Simulation summary

LDA run on monoclinic ZrO2, (010) surface plane, 5.2 Å thick (remark: doubtful: it includes the strain energy of another functional's geometry) finished: γ_surf = 2.55 J/m^2 [expt.: ZrO2 (monoclinic, P21/c): mean surface energy 1.9 J/m² (surface enthalpy, derived from calorimetric data)]
EAM (force field) run on NiAu (R-3m, #166), (10-10) surface plane, 6.5 Å thick finished: γ_surf = 1.27 J/m^2
SevenNet-0 (machine-learned potential) run on CoB (Pnma, #62), (100) surface plane, 7.7 Å thick finished: γ_surf = 2.59 J/m^2
r2SCAN run on Ag4WO4 (I4/mmm, #139), (001) surface plane, 7.3 Å thick finished: γ_surf = 0.57 J/m^2
LDA run on Ga4AlP2As3 (I-4m2, #119), (100) surface plane, 7.9 Å thick (remark: doubtful: it includes the strain energy of another functional's geometry) finished: γ_surf = 0.89 J/m^2
MACE-MPA-0 (machine-learned potential) run on Ga5P2As3 (Cm), (010) surface, 5.9 Å film finished: γ_surf = 0.63 J/m^2
LDA run on PtNiGa2 (P4/mmm, #123), (110) surface plane, 8.5 Å thick (remark: doubtful: it includes the strain energy of another functional's geometry) finished: γ_surf = 1.22 J/m^2
PET-MAD-S 1.6 (machine-learned potential) run on Ti4CN (Cmmm, #65), (100) surface plane, 3.5 Å thick finished: γ_surf = 2.64 J/m^2
r2SCAN run on galena (PbS), (001) surface plane, 12.0 Å thick (remark: doubtful: it includes the strain energy of another functional's geometry) finished: γ_surf = 0.20 J/m^2
MACE-MPA-0 (machine-learned potential) run on InGaAl2N4 (P3m1, #156), (11-20) surface plane, 6.5 Å thick finished: γ_surf = 1.47 J/m^2
PBEsol run on brookite (TiO2), (010) surface plane, 9.2 Å thick finished: γ_surf = 1.02 J/m^2 [expt.: TiO2 (brookite, Pbca): mean surface energy 1 J/m² (calorimetry)]
PBE run on RuVO4 (Cmmm, #65), (100) surface plane, 13.0 Å thick (remark: doubtful: it includes the strain energy of another functional's geometry) finished: γ_surf = 0.88 J/m^2